DFT results

Al at the (221)[1-10] Σ9 STGB of fcc Ir, substituting for Ir, 1.13 solute atoms per nm² / PBEsol + Landauer transport (remark: the same calculation in r2SCAN missed its lab check on pure metals' clean boundaries; may not be converged) / ΔRA relative to the clean boundary 0.081 fΩ m² / specific resistance (resistance × area) 0.691 fΩ m² / average probability of electron reflection 57.7 % / Landauer conductance per unit area 0.8351 ×10¹⁵ S/m²
C at the Σ7 (321)[-111] symmetric tilt grain boundary in bcc Mo, interstitial, 2.69 solute atoms per nm² / LAK + Landauer transport (remark: the same calculation in r2SCAN missed its lab check on pure metals' clean boundaries; the solute changed the boundary's structure; may not be converged) / ΔRA relative to the clean boundary 0.082 fΩ m² / specific resistance (resistance × area) 0.884 fΩ m² / average probability of electron reflection 50.3 % / Landauer conductance per unit area 0.5692 ×10¹⁵ S/m²
P substituting for Al at the Σ7 (321)[-111] symmetric tilt grain boundary in CsCl-type NiAl, 3.26 solute atoms per nm² / LAK + Landauer transport (remark: the same calculation in r2SCAN missed its lab check on pure metals' clean boundaries; may not be converged) / ΔRA relative to the clean boundary 0.141 fΩ m² / specific resistance (resistance × area) 0.932 fΩ m² / average probability of electron reflection 49.3 % / Landauer conductance per unit area 0.5290 ×10¹⁵ S/m²
B segregated at the fcc Cu Σ5 (310)[001] symmetric tilt GB, interstitial, 4.95 solute atoms per nm² / r2SCAN + Landauer transport (remark: this method missed its lab check on pure metals' clean boundaries; may not be converged) / ΔRA relative to the clean boundary 0.225 fΩ m² / specific resistance (resistance × area) 0.378 fΩ m² / average probability of electron reflection 30.2 % / Landauer conductance per unit area 0.7986 ×10¹⁵ S/m²